When the short-circuited Mo(110)/Pca2_1-Hf₀.₅Zr₀.₅O₂(001)/Mo(110) heterostructure (8 cation planes thick, ordered alloy, bcc Mo strained to fit the film, abrupt single-domain model, polarization counted from cubic fluorite, with Ti in place of all the outermost cations at its top interface, polarized away from the top interface) is calculated with r2SCAN+rVV10 (remark: not checked against measurements), the out-of-plane zero-field polarization of the structure in the film's middle (counted from cubic fluorite) is 57.7 μC/cm², the electric displacement field in the film's middle is 58.3 μC/cm², the out-of-plane strain in the film's middle (relative to the bulk at the same in-plane lattice) is -0.1 % and the mean out-of-plane polar cation-anion offset in the bulk is 0.29 Å.
When a shorted capacitor of tetragonal (P4mm) BaTiO3 (001) between RuO2-ended SrRuO3(001) electrodes (17 cation planes thick, ending in BaO, cubic perovskite SrRuO3 strained to fit the film, abrupt single-domain model, with Ca in place of all the outermost cations at its top interface, polarized away from the top interface) is calculated with r2SCAN+rVV10 (remark: not checked against measurements; a band edge is near the Fermi level in r2SCAN+rVV10, so carriers may spill into the film), the out-of-plane zero-field polarization of the structure in the film's middle is 22.2 μC/cm².